Calculated properties

Within LAK + Landauer transport, F interstitial at the asymmetric Σ75 (3 4̄ 0)/(2 1̄1 10) grain boundary in bcc Mo (52.2°) (129 sites prescreened with a machine-learned potential, this one at rank 117 from the most stable, 0.67 solute atoms per square nanometre) (remark: the same calculation in r2SCAN missed its lab check on pure metals' clean boundaries) is found to have a RA_doped − RA_clean of 0.045 fΩ m², a resistance–area product (RA) of 1.04 fΩ m², an average probability that an electron coming from the (3 4̄ 0) grain is reflected of 54.6 %, an average probability that an electron coming from the (2 1̄1 10) grain is reflected of 53.9 % and a ballistic Landauer conductance per unit area of 0.5198 ×10¹⁵ S/m².
Within HSE06, zinc on the aluminum site near the interface of a-Al₂O₃ on a-InGaZn₄O₇ (d = 5.1 Å from interface 2 into a-Al₂O₃, local coordination 5 × O) (remark: one site in one model) is found to have a total spin moment in charge state -1 of 0.00 Bohr magnetons, a Zn–O bond length, the shortest bond of the Zn atom, in charge state -1 of 1.952 Å and an IAO charge of the Zn atom, charge state -1 of 1.56 e.
Within r²SCAN with a full core hole, an O atom (neighbours Ga at 2.01 Å (which has 4 O), In at 2.17 Å (5 O), In at 2.19 Å (6 O), In at 2.22 Å (5 O); 1.63 Å from the defect) at an O vacancy (charge +2; the missing O was bonded to 4 In; nearest metals In at 2.1 Å, In at 2.2 Å, In at 2.2 Å, In at 2.2 Å and Ga at 3.4 Å) in In-Ga-O in the amorphous phase (In:Ga at. ratio 1:1) (1 eV smearing, energy calibration from the experimental ZnO peak position) (remark: such values missed their lab check; a learned potential made the glass) is found to have an E_onset (O K-edge, σ = 0.25 Mb) of 532.08 eV, a centroid energy of the O K-edge absorption spectrum between 528 and 548 eV of 538.24 eV, a photon energy of the 1st of 4 absorption maxima at the oxygen K edge of 533.7 eV, an E_peak (O K-edge XAS, 2nd of 4 peaks) of 536.8 eV, a photon energy at the 3rd of 4 O K-edge absorption maxima of 541.2 eV and a photon energy of the 4th of 4 absorption maxima at the oxygen K edge of 546.7 eV.
Within r²SCAN-D4/SMD//B3LYP-D4, the Si-Si oxidation step for Si in HF/H₂O₂/H2O solution (cluster model: Si(SiH₃)₃-SiH₃) (3 additional explicit water molecules, 1 M preassociated etchant, stepwise oxidation) (remark: this method missed its lab check) is found to have a free energy of the pre-reaction complex with respect to the isolated reactants at 25 °C of 29.0 kJ/mol, a Gibbs energy change at 25 °C on going from the separated reactants to transition state 1 (Si-F formation accompanied by 2 H transfers) of 74.4 kJ/mol, an IM1 Gibbs energy minus the sum of the isolated reactant Gibbs energies (bond unbroken, T = 25 °C) of 72.8 kJ/mol, a Gibbs free energy of TS2 (Si–Si bond cleavage) relative to the separated reactants at 25 °C of 86.6 kJ/mol, a Gibbs free energy of the second intermediate (bond cleaved, nothing in its place) relative to the separated reactants at 25 °C of 75.6 kJ/mol and a Gibbs energy of the third transition state relative to the separated reactants (Si-O forms, O-O breaks and H transfer, 25 °C) of 89.5 kJ/mol.
An interstitial Ni atom (Niᵢ) in rhombohedral BaO₃Ti [#160] was studied in G0W0@r²SCAN + r²SCAN relaxation energies (remark: a lower state may be missing; less sure for a partly filled d or f shell; the host's gap is unsure; not converged with the cell's size; not checked against measurements), where its triple donor level (3+/2+) above E_v equals 0.81 eV and its donor level (+/0) above E_v equals 3.75 eV.
Within r²SCAN, Si migration by the interstitial mechanism in zinc-blende AlAs [F-43m] (path: the lowest for long-range travel, charge +2) (remark: not checked against measurements) is found to have a migration energy of 1.26 eV, a migration volume (positive if pressure raises the barrier) of 7.2 Å³, a ∂E_m/∂ε_biax in the (001) plane, tensile strain positive of -36 meV/%, a min. dE_m/dε over orientations (uniaxial stress ∥ [110], tensile ε > 0) of -27 meV/% and an upper limit over orientations of the slope of hopping barrier versus tensile strain, uniaxial loading along [110] of -8 meV/%.
Within HSE06, the complex formed by a Ga-for-Al substitution and an O interstitial (Ga_Al–Oᵢ) in α-Al₂O₃ (lowest-energy configuration for each charge state) (remark: not checked against measurements) is found to have a relaxation volume in charge state -2 with the Fermi level at the valence band maximum of 13.9 Å³, an Ω_rel for q = -2 with E_F at the conduction-band minimum of -2.6 Å³, a strain derivative of the defect formation energy, dE_f/dε, for biaxial tension in the (001) plane, q = -2, E_F at the VBM of -590 meV/%, a minimum ∂E_form/∂ε over orientations, uniaxial tension along [100] with lateral relaxation, charge state -2, Fermi level at E_v of -222 meV/% and a maximum strain derivative of the defect formation energy over orientations, uniaxial tension along [100], charge state -2, Fermi level at the VBM of -191 meV/%.
Ti diffusion along the coincidence interface of Mo(110) with Ti-terminated TiN(111) (matched at 14:13 surface cells, rotated by 0.8°, TiN strained by 0.2% and -2.7%) was studied in RPBE (remark: the same calculation in r2SCAN missed its lab check; an idealized interface), where its total activation energy for diffusion along [1̄11] equals 3.93 eV, its total activation energy for diffusion along [11̄2] equals 3.93 eV, its change in diffusion activation energy from bulk to boundary (direction of lowest activation energy) equals -0.16 eV and its activation energy in the easiest direction minus the bulk value, plus the segregation energy equals -0.01 eV.
Within r²SCAN on HSE06 geometries, the complex formed by a Zr-for-Al substitution and an interstitial H atom (Zr_Al–Hᵢ) in AlN (charge +1, spin 1/2, about Cs symmetry, nucleus: H with 2 Al at 2.01 Å, 4 N at 2.04 to 2.29 Å and 1 Zr at 2.09 Å, part of the defect and with the most spin) (remark: this charge is never the stable one) is found to have an isotropic component of the ¹H hyperfine tensor of 1026 MHz, an electron–nuclear dipolar coupling A_dip of ¹H (A∥ = A_iso + 2A_dip) of 3.76 MHz and a spin-up minus spin-down electron count in the atom's Voronoi cell of 0.482 electrons.
Within r²SCAN+rVV10, the band of the O-H stretch of hydrogen-bonded OH bonded to two Hf (the higher in wavenumber of 2 such; one mode per cell) at the reacting site after the step O-H* + MoO2Cl2 → O-MoO2Cl* + HCl on a-HfO₂ with 6.7 surface OH sites per nm² (in-plane cell area of 1.2 nm²) (remark: such values missed their lab check in r2SCAN+rVV10; one small patch, and a learned potential made the glass; the product may have lower forms; rough for a hydrogen-bonded group) is found to have an anharmonic frequency (Morse estimate) of 3460 cm^-1.
Sn on Ga's site next to a vacancy of Ga in beta-Ga2O3 [C2/m] (charge 0, spin 1, on the Ga site with 4 O at a mean 1.84 Å and the Ga site with 4 O at a mean 1.84 Å, about C2h symmetry, nucleus: Sn with 6 O at 2.03 to 2.06 Å, part of the defect, 3.68 Å from the atom with the most spin) was studied in HSE06 (remark: the isotropic part lacks core polarization), where its smallest-magnitude principal value of the ¹¹⁹Sn hyperfine tensor equals 2.09 MHz, its ¹¹⁹Sn hyperfine A-tensor eigenvalue with the second-largest absolute value equals 3.70 MHz and its largest-magnitude ¹¹⁹Sn A-tensor principal component equals 4.02 MHz.
Within r²SCAN, a regular Si atom (as a self-trapping site) near the interface of nitrided SiO2 on Si(001) (1.3 Å into the amorphous SiO2 from interface 1, at a site bonded to 2 N + 2 O) (remark: one site in one model; shallow levels aren't counted) is found to have a charge state of lowest formation energy over the whole Si band gap of 0.00 e.